Calculated properties

Task: estimate the LAK result for Ni$_{4}$HfMg (F$\bar{4}$3m) (-3.6% biaxial strain parallel to (001), zero out-of-plane strain).
Answer: computed bandgap energy 0.00 eV